First-principles data

PBE+U predicts that CaCo$_2$Si$_2$O$_8$ (P1, No. 1) has an a of 5.252 Å, a b of 5.273 Å and a c-axis length of 7.761 Å. PBE predicts that Mn$_5$Cu$_4$As$_4$ (C2/m, No. 12) has an a of 13.87 Å, a b of 3.724 Å, a c-axis length of 9.902 Å and a lattice parameter β (conventional cell) of 134.3 °. r²SCAN gives Hf$_2$ZrTiSi$_4$ (Pm, No. 6) (ε$_{biax}$ = +3% in the (001) plane) an a of 5.355 Å, a b of 3.852 Å, a c-axis length of 6.667 Å, a mass per unit volume of 7.346 g/cm3, a mean nearest-neighbour distance of 2.597 Å and a d$_{min}$(Ti–first shell) of 2.646 Å. PBE predicts that TaNbO5 (Cmcm) (at 4 GPa) has an a of 7.369 Å, a b of 9.341 Å, a c-axis length of 7.454 Å, a mass per unit volume of 4.580 g/cm3, a mean nearest-neighbour distance of 1.897 Å and a d$_{min}$(Ta–first shell) of 1.865 Å. PBE predicts that V5Fe3CoSb4 (R3m) has an a of 4.170 Å and a c-axis length of 40.53 Å. PBEsol gives Ti5CN4 (R-3m) (+1% biaxial strain in the (0001) plane) an a of 3.017 Å, a c-axis length of 36.31 Å, a mass per unit volume of 5.351 g/cm3, a mean nearest-neighbour distance of 2.115 Å, a d$_{min}$(N–first shell) of 2.111 Å and a d$_{max}$ from N to its first coordination shell of 2.143 Å. r²SCAN predicts that ordered Sn$_{0.4}$Ge$_{0.2}$Si$_{0.4}$ (Imm2, No. 44) has an a of 4.152 Å, a b of 4.206 Å, a c-axis length of 29.91 Å, a mass per unit volume of 4.657 g/cm3 and a mean nearest-neighbour distance of 2.510 Å. PBEsol predicts that Co$_2$IrPd$_2$Si$_5$ (P4mm, No. 99) (external pressure of 9 GPa) has an a of 2.810 Å, a c-axis length of 14.99 Å, a mass per unit volume of 9.306 g/cm3, a mean nearest-neighbour distance of 2.440 Å, a d$_{min}$(Pd–first shell) of 2.567 Å and a d$_{max}$ from Pd to its first coordination shell of 3.026 Å. PBE+U gives Cu2Fe2Nb2O9 (P-3c1) an a of 5.232 Å and a c-axis length of 14.42 Å. rev-vdW-DF2 predicts that B$_2$NAs (P$\bar{6}$m2, No. 187) has an a of 3.055 Å, a mass per unit volume of 3.416 g/cm3 and a mean nearest-neighbour distance of 1.764 Å. PBEsol gives tantala (Ta$_2$O$_5$) (Pmmn, No. 59) (ε$_{biax}$ = -0.5% in the (100) plane) an a of 3.859 Å, a b of 12.95 Å, a c-axis length of 3.847 Å, a mass per unit volume of 7.632 g/cm3, a mean nearest-neighbour distance of 1.931 Å and a d$_{min}$(O–first shell) of 1.900 Å. In experiments on unstrained Ta2O5 (phase not stated), the density is 8.2 g/cm³ (printed as specific gravity). r²SCAN predicts that MgCdZnO$_3$ (Cm, No. 8) (ε$_{biax}$ = +0.5% in the (001) plane) has an a of 12.40 Å, a b of 3.357 Å, a c-axis length of 7.954 Å, a mass per unit volume of 5.194 g/cm3, a mean nearest-neighbour distance of 2.004 Å and a d$_{min}$(Mg–first shell) of 1.946 Å. PBE predicts that MoNBr (Cmmm) (at 6 GPa) has an a of 6.570 Å, a b of 9.347 Å, a c-axis length of 3.086 Å, a mass per unit volume of 6.654 g/cm3 and a mean nearest-neighbour distance of 2.174 Å. PBEsol gives RhPt (R$\bar{3}$m, No. 166) (ε$_{biax}$ = -3% in the (10$\bar{1}$0) plane) an a of 2.774 Å, a c-axis length of 12.91 Å, a mass per unit volume of 17.84 g/cm3, a mean nearest-neighbour distance of 2.643 Å, a d$_{min}$(Pt–first shell) of 2.643 Å and a d$_{max}$ from Pt to its first coordination shell of 2.774 Å. PBEsol gives Y$_2$MnCoO$_6$ (P$\bar{6}$m2, No. 187) (ε$_{biax}$ = -1% in the (11$\bar{2}$0) plane) (remark: not the ground state; doubtful: the cells may differ in a second way, such as a distortion that only some of them made, so their differences needn't come from the stated change) an a of 3.500 Å, a mass per unit volume of 5.354 g/cm3, a mean nearest-neighbour distance of 1.931 Å, a d$_{min}$(O–first shell) of 1.816 Å, a d$_{max}$ from O to its first coordination shell of 2.605 Å and a lattice strain Δd/d$_0$ of the (11$\bar{2}$0) planes of 2.186 %. LDA gives GeSi$_3$C$_3$Sn (Pm, No. 6) (external pressure of 5 GPa) an a of 5.580 Å, a b of 3.271 Å, a c-axis length of 5.795 Å, a mass per unit volume of 4.892 g/cm3, a mean nearest-neighbour distance of 1.950 Å and a d$_{min}$(C–first shell) of 1.849 Å. PBE predicts that Ho2Mn15In2 (R-3m) has an a of 8.874 Å and a c-axis length of 11.88 Å. PBE+U gives AgMnMo$_2$O$_8$ (P2/c, No. 13) an a of 10.08 Å, a b of 5.916 Å, a c-axis length of 4.980 Å and a lattice parameter β (conventional cell) of 91.00 °. r²SCAN gives a 2D form of bismuth(III) sulfide (Bi$_2$S$_3$) an a of 4.028 Å, a mean nearest-neighbour distance of 2.781 Å, a height difference Δz between the highest and lowest atoms of 6.607 Å, a d$_{min}$(S–first shell) of 2.729 Å and a d$_{max}$ from S to its first coordination shell of 2.987 Å. PBEsol predicts that half-Heusler titanium cobalt antimonide (ε$_{biax}$ = -3% in the (111) plane) has an a of 5.757 Å, a mass per unit volume of 7.973 g/cm3, a mean nearest-neighbour distance of 2.461 Å, a d$_{min}$(Ti–first shell) of 2.450 Å, a d$_{max}$ from Ti to its first coordination shell of 2.618 Å and a lattice strain Δd/d$_0$ of the (111) planes of 2.791 %. Measurements on unstrained TiCoSb (MgAgAs type (half-Heusler), F-43m) find a = 5.872 Å. PBEsol predicts that ordered Ta$_{0.25}$Nb$_{0.75}$C (Pmm2, No. 25) (ε$_{biax}$ = +3.6% in the (100) plane) has an a of 3.058 Å, a b of 11.06 Å, a c-axis length of 5.601 Å, a mass per unit volume of 8.904 g/cm3, a mean nearest-neighbour distance of 2.235 Å and a d$_{min}$(Nb–first shell) of 2.203 Å. PBEsol predicts that silicon dioxide (SiO$_2$) (P6$_5$22, No. 179) (uniaxial strain ∥ [0001]: -0.75%) has an a of 7.352 Å, a c-axis length of 6.995 Å, a mass per unit volume of 1.829 g/cm3, a mean nearest-neighbour distance of 1.610 Å, a d$_{min}$(O–first shell) of 1.610 Å and a d$_{max}$ from O to its first coordination shell of 1.611 Å. When unstrained SiO2 (hexagonal) is measured, the density is 2650 kg/m³, or 2.65 g/cm³ (298 K). r²SCAN predicts that TaNbCN (Pm, No. 6) (uniaxial strain ∥ [100]: -3%) has an a of 5.535 Å, a b of 3.297 Å, a c-axis length of 5.905 Å, a mass per unit volume of 9.244 g/cm3, a mean nearest-neighbour distance of 2.036 Å and a d$_{min}$(N–first shell) of 2.026 Å. r2SCAN+D3(BJ) gives indium(III) iodide (InI$_3$) (P2$_1$/c, No. 14) (ε$_{biax}$ = +1.5% in the (001) plane) an a of 10.02 Å, a b of 6.214 Å, a c-axis length of 12.06 Å, a mass per unit volume of 4.602 g/cm3, a mean nearest-neighbour distance of 2.719 Å and a d$_{min}$(In–first shell) of 2.670 Å. In experiments on unstrained InI3 (monoclinic, P21/c), the density is 4.69 g/cm³ (298 K).